monoclinic BeCuGaSe₃ [Cc, #9], +1% biaxial (001) strain at constant perpendicular cell length by MACE-MPA-0 (machine-learned potential) => energy relative to the unstrained cell 2.005 meV/atom, mean in-plane stress, positive in tension 1.507 GPa
trigonal CuIn₅Pd₄ [P3m1, #156], +2% biaxial strain parallel to (0001) by PET-MAD-S 1.6 (machine-learned potential) => energy relative to the unstrained cell 2.357 meV/atom, mean in-plane stress, positive in tension 0.935 GPa
montroydite (HgO) [Pnma, #62], ε = +1.5% along [100], all other strain components zero by r²SCAN+rVV10 => energy relative to the unstrained cell 1.209 meV/atom, uniaxial stress, positive in tension 1.953 GPa
pyrite-type N₂Pt, -1.5% biaxial strain parallel to (111) by PET-MAD-S 1.6 (machine-learned potential) => energy relative to the unstrained cell 6.539 meV/atom, mean in-plane stress, positive in tension -7.624 GPa
low quartz (O₂Si), strained +3% in shear between [0001] and [112̄0] by non-SCC DFTB (tight binding) => energy relative to the unstrained cell 1.617 meV/atom, shear stress 1.387 GPa
monoclinic S₄TiZr [P2/m, #10], +3% biaxial (100) strain at constant perpendicular cell length by DFT-LDA => energy relative to the unstrained cell 16.79 meV/atom, mean in-plane stress, positive in tension 4.859 GPa
monoclinic Cl₆InK₄Tl [C2/m, #12], +1.5% biaxial strain parallel to (010) by DFT (PBEsol) => energy relative to the unstrained cell 1.359 meV/atom, mean in-plane stress, positive in tension 0.463 GPa
Cu2FeAlO4 [P-3m1], +1% biaxial strain in the (10-10) plane by PET-OMat-S (machine-learned potential) => energy relative to the unstrained cell 2.520 meV/atom, mean in-plane stress, positive in tension 3.768 GPa
tetragonal AuPd₃Y₂ [P4mm, #99], ε = +1.5% along [100], all other strain components zero by PET-OMat-S (machine-learned potential) => energy relative to the unstrained cell 1.474 meV/atom, uniaxial stress, positive in tension 1.569 GPa
triclinic C₁₈H₁₂Br₄ [P1̄, #2], +1.2% biaxial strain parallel to (001) by r²SCAN+D3(BJ) => energy relative to the unstrained cell 0.197 meV/atom, mean in-plane stress, positive in tension 0.173 GPa
Lu3ScSb4 [Pm-3m], +3% uniaxial strain along [111], other dimensions held by DFT (r2SCAN) (remark: doubtful) => energy relative to the unstrained cell 5.844 meV/atom
PdHF6 [C2/m], +1.5% biaxial strain in the (001) plane by rev-vdW-DF2 => energy relative to the unstrained cell -0.472 meV/atom, mean in-plane stress, positive in tension 0.501 GPa
orthorhombic GaInPSb [P222₁, #17], +2% biaxial strain parallel to (001) by PET-OMat-S+D3(BJ) (machine-learned potential) => energy relative to the unstrained cell 5.072 meV/atom, mean in-plane stress, positive in tension 1.441 GPa
tetragonal Ge₄Ni₂TaZr [P4mm, #99], strained +2.4% in shear between [001] and [100] by PET-OMat-S (machine-learned potential) => energy relative to the unstrained cell 2.492 meV/atom, shear stress 2.142 GPa
Ca3GeO5 [P-43m], -1.5% biaxial strain in the (001) plane, other dimensions held by DFT (r2SCAN) => energy relative to the unstrained cell 5.292 meV/atom, mean in-plane stress, positive in tension -3.610 GPa
rhombohedral Cu₅Sn [R32, #155], strained +0.75% in shear between [11̄00] and [0001] by PET-MAD-S 1.6 (machine-learned potential) => energy relative to the unstrained cell 0.102 meV/atom, shear stress 0.362 GPa
IrCu4Ag [P3m1], +1% uniaxial strain along [11-20] by SevenNet-l3i5 (machine-learned potential) => energy relative to the unstrained cell 0.573 meV/atom, uniaxial stress, positive in tension 1.329 GPa
TaAs2 [C2/m], -3% uniaxial strain along [010] by SOGGA => energy relative to the unstrained cell 10.90 meV/atom, uniaxial stress, positive in tension -6.747 GPa
Mg2Mn2S3Se [Cm], +3% uniaxial strain along [001], other dimensions held by SevenNet-0+D3(BJ) (machine-learned potential) => energy relative to the unstrained cell 5.492 meV/atom, uniaxial stress, positive in tension 2.609 GPa
orthorhombic Se₃Sn₄Te [Cmmm, #65], +2.4% biaxial (010) strain at constant perpendicular cell length by DFT (PBEsol) => energy relative to the unstrained cell 13.57 meV/atom, mean in-plane stress, positive in tension 3.109 GPa
orthorhombic As₂CaCePd₂ [Pmma, #51], uniaxial strain ∥ [001]: -1.6% by PET-OMat-S (machine-learned potential) => energy relative to the unstrained cell 1.703 meV/atom, uniaxial stress, positive in tension -1.631 GPa
Ag4Ge2S4TeSe [Cm], -1% biaxial strain in the (001) plane by DFT (PBEsol) => energy relative to the unstrained cell 1.334 meV/atom, mean in-plane stress, positive in tension -0.795 GPa
hexagonal MoP [P6₃/mmc, #194], +2% biaxial strain parallel to (0001) by PET-OMat-S (machine-learned potential) => energy relative to the unstrained cell 9.306 meV/atom, mean in-plane stress, positive in tension 5.496 GPa
Sc6TeSe [Amm2], +2% biaxial strain in the (001) plane by hybrid DFT (HSE06) => energy relative to the unstrained cell 8.594 meV/atom, mean in-plane stress, positive in tension 2.842 GPa
stannite CdCu₂SiTe₄, -4.5% biaxial (100) strain at constant perpendicular cell length by DFT (PBEsol) => energy relative to the unstrained cell 48.05 meV/atom, mean in-plane stress, positive in tension -6.854 GPa
tetragonal Br₄Rb₂S [I4/mmm, #139], strained +3% in shear between [100] and [001] by PET-OMat-S (machine-learned potential) => energy relative to the unstrained cell 0.441 meV/atom, shear stress 0.119 GPa
4H-Ag [P6₃/mmc, #194], strained +3% in shear between [11̄00] and [112̄0] by GFN1-xTB (tight binding) => energy relative to the unstrained cell 1.722 meV/atom, shear stress 0.884 GPa
trigonal Hg₃S₆Se₂Zn₅ [P3m1, #156], -1.6% biaxial strain parallel to (0001) by MACE-MPA-0 (machine-learned potential) => energy relative to the unstrained cell 3.501 meV/atom, mean in-plane stress, positive in tension -1.526 GPa
rhombohedral BaBiO₃, strained +1.2% in shear between [0001] and [112̄0] by PET-MAD-S 1.6 (machine-learned potential) => energy relative to the unstrained cell 0.175 meV/atom, shear stress 0.355 GPa
TiS3 [P21/m], +5.4% shear strain between [100] and [010] by PET-OMat-S+D3(BJ) (machine-learned potential) => energy relative to the unstrained cell 5.365 meV/atom, shear stress 1.780 GPa
rhombohedral Al₈CoMo₂Pt [R3, #146], -4.5% biaxial (101̄0) strain at constant perpendicular cell length by EAM (force field) (remark: doubtful: it relaxed to a cell whose proportions differ from the given one's by over 8%) => energy relative to the unstrained cell 45.88 meV/atom, mean in-plane stress, positive in tension -11.80 GPa
CuCrO2 [P63/mmc], -0.75% biaxial strain in the (0001) plane by rigid-ion Morse (force field) => energy relative to the unstrained cell 1.228 meV/atom, mean in-plane stress, positive in tension -2.369 GPa